Calculated properties

LDA run on AsGeNi in F-43m finished: formation energy = -0.18 eV/atom
r2SCAN run on GeSiTi in F222 (remark: doubtful: it includes the strain energy of another functional's geometry) finished: formation energy = -0.43 eV/atom
PBEsol run on Mo4N6WZr in P3m1 finished: formation energy = -0.73 eV/atom
PBE run on ZrTi3Se8 in Cmmm finished: formation energy = -1.03 eV/atom
LDA run on CdHgBr4 in P-4m2 finished: formation energy = -0.92 eV/atom
PBE+D3(BJ) run on As2Ta in I4/mmm finished: formation energy = -0.33 eV/atom
PBE run on C4Si2TaW in P3m1 finished: formation energy = 0.11 eV/atom
rev-vdW-DF2 run on In2NP in P-6m2 finished: formation energy = 0.68 eV/atom
PET-OMAD-S+D3(BJ) (machine-learned potential) run on Al3As4Ga3P2 in Cm finished: formation energy = -0.35 eV/atom
PBEsol+D3(BJ) run on Li2AgPb in F-43m finished: formation energy = -0.32 eV/atom
r2SCAN run on Ni2In-type GaMnPt (remark: doubtful: it includes the strain energy of another functional's geometry) finished: formation energy = -0.67 eV/atom
MACE-MPA-0 (machine-learned potential) run on BeSnP2 in I-42d finished: formation energy = -0.24 eV/atom